Calculated properties

HSE run on Fe₁₁Ti(PO₄)₈ [P-1], carriers: electrons (remark: without spin-orbit coupling) finished: minimum eigenvalue of the electron effective mass tensor at the HSE06 level = 14.39 m_e, maximum eigenvalue of the electron effective mass tensor at the HSE06 level = 37.64 m_e, assured m*_DOS,e (HSE06) = 3.08 m_e, electron complexity factor (HSE06) = 0.1, assured electron Fermi-surface complexity factor Nv*K* at the HSE06 level = 0.1, minimum same-k energy spacing from the lowest conduction band to the next near the conduction band minimum in HSE06 = 0.00 eV
r²SCAN+U+rVV10 run on CuCrO4 [P-1] finished: modulus of rigidity (G) = 30 GPa, E-modulus = 74 GPa